DFT results

GGA-PBEsol gives tetragonal platinum hafnium germanide Pt2HfGe2 (I4/mmm, tetragonal) a lowest optical phonon frequency at Γ (imaginary shown as negative) of -33.09 cm⁻¹. GGA-PBEsol predicts that trigonal Sc-Pd-Al compound Sc2PdAl6 (P-3m1, trigonal) has a compression modulus of 95 GPa. r²SCAN gives triclinic Zn2Cd2SSe2Te (P1, triclinic) an E_form of -0.7 eV per atom. GGA-PBEsol predicts that cubic Mg6GeO8 (Fm-3m, cubic) ((001) plane strained biaxially by -3%) (remark: without LO-TO splitting) has an ω_max(Γ) of 617 cm⁻¹. GGA-PBEsol gives orthorhombic magnesium tantalum nitride Mg2TaN3 (Cmc21, orthorhombic) a static k value of 10. GGA-PBEsol gives triclinic Na5LiCl3Br3 (P1, triclinic) a compression modulus of 17 GPa. PET-OMat-S (machine-learned potential) predicts that orthorhombic Fe-In-Pb compound Fe6In5Pb (Immm, orthorhombic) has an atomic volume of 18 Å³/atom. PET-OMat-S (machine-learned potential) gives tetragonal Ba-Mg-Au compound BaMg2Au2 (I4/mmm, tetragonal) (remark: without LO-TO splitting) an ω_max(Γ) of 237 cm⁻¹. MACE-MPA-0 (machine-learned potential) predicts that Ti3In (I4/mmm) (+1% uniaxial strain along [001]) has an atomic volume of 18 Å³/atom. GGA-PBEsol gives La3YS4 (Cmmm) an atomic volume of 23 Å³/atom. r²SCAN gives tetragonal sodium strontium bismuth fluoride Na2SrBiF (P4/mmm, tetragonal) a theoretical electronic band gap of 0.9 eV. PET-OMAD-S (machine-learned potential) predicts that tetragonal W-Nb-Rh compound W5NbRh2 (P-4m2, tetragonal) (remark: without LO-TO splitting) has an ω_max(Γ) of 288 cm⁻¹. r²SCAN predicts that monoclinic Al4SiGe3P4 (Cm, monoclinic) ((001) plane strained biaxially by +1%) (remark: doubtful) has a static k value of 11. r²SCAN gives rhombohedral La-Pt-Al compound LaPt4Al3 (R-3m, rhombohedral) an a-axis lattice constant of 4.270 Å, a lattice constant c of 26.91 Å, a ρ of 11.72 g/cm³, an average nearest-neighbour interatomic distance of 2.616 Å, a distance from aluminum to the closest atom in its first coordination shell of 2.504 Å and a longest Al–neighbour distance in the first coordination sphere of 2.710 Å. r2SCAN+D3(BJ)-ATM+SOC predicts that trigonal WTiSi3C5 (P3m1, trigonal) has an E_form of 0.0 eV per atom. HSE06+BSE predicts that orthorhombic indium tantalum oxide InTaO4 (Cmmm, orthorhombic) (shear strain of +3% between the [010] and [100] directions) has an E_B of the lowest-lying direct exciton of 0.610 eV and a BSE refractive index at 589 nm of 2.207.